## Nb on the Mo sublattice in 2D Janus MoSSe (2H, free-standing monolayer)
dielectric-dependent range-separated hybrid r2SCAN results
remark: a charge is only barely stable; such values missed their lab check
(0/+1) CTL above the VBM: 0.13 eV
(0/+1) CTL below the CBM: 2.46 eV
CTL (+1/0) w.r.t. vacuum: -6.21 eV

## monoclinic HfO2 [P21/c], Al on Hf's site next to S on O's site, charge +3, on the O site with 3 Hf at 2.04 to 2.14 Å, atom: Hf with 6 O at 2.02 to 2.23 Å and 1 S at 2.68 Å, 2.3 Å from the defect
PBEsol ΔSCF on r2SCAN geometries results
remark: such values missed their lab check, which had only other elements; the frozen core may make Hf's shifts 10 to 20% too large
Hf 4f binding energy shift with respect to the pristine bulk: 0.63 eV